{"formula": "RuCoIr2Si8", "sg": "P2/m", "xc": "vdW-DF-cx", "average DOS within approximately ±0.4 eV of the Fermi level [states/eV per atom]": 0.436}
{"formula": "Al4B4N7Sb", "sg": "Pmm2", "xc": "r2SCAN+rVV10", "average DOS within approximately ±0.4 eV of the Fermi level [states/eV per atom]": 0.060}